Simulation summary

1. V5S8 (C2/m): PBEsol+DMFT max. long-lived d moment (PM state) 2.096 μB, maximum instantaneous local moment of a d shell 2.484 μB
2. Pb2Cl5F (I4mm): r²SCAN electron effective mass m* 0.39 m0
3. ordered Zr0.5Ti0.5Pd (P4/mmm), (110) slab, film thickness 8.7 Å: LDA average DOS within approximately ±0.2 eV of the Fermi level 1.140 states/eV per atom
4. Ta-Al compound Ta2Al (I41/amd), (001) slab, film thickness 12.9 Å: v2-sregTM work function Φ 4.59 eV
5. Zr5C2N3 (I4/mmm), neutral vacant N site (site 1 of 2), supercell of 50 atoms: r²SCAN mean outward relaxation of the nearest neighbours around the defect 0.070 Å, largest displacement magnitude among host-lattice atoms 0.088 Å
6. Al5NP3As (Imm2), (010) surface, 3.8 Å film: HSE12 IP 6.13 eV
7. yttrium nickel zinc oxide Y2NiZnO6 (R-3), (11-20) slab, film thickness 8.1 Å: LDA conduction band minimum below the vacuum level 6.17 eV
8. scandium oxide Sc2O, (101)-cut slab, thickness ≈ 12 Å, La substituted for the outermost Sc: HISS+SOC work function Φ 2.57 eV
9. Ru-Rh-Co compound RuRh3Co2 (P3m1): GGA-PBEsol volume per atom 12.6 Å3/atom
10. cobalt selenide CoSe2 (P-3m1), 2D sheet, 2 ML: r2SCAN+rVV10 work function Φ 5.76 eV
11. Rb2NaLiTe2 (P-4m2): evGW0@r2SCAN calculated widest band gap in the vicinity of the Fermi level 3.618 eV, calculated energy gap between occupied and unoccupied states 3.618 eV
12. zirconium cobalt germanide ZrCo4Ge6 (I-42m), (001) slab, film thickness 12.8 Å: r²SCAN average DOS within approximately ±0.2 eV of the Fermi level 0.421 states/eV per atom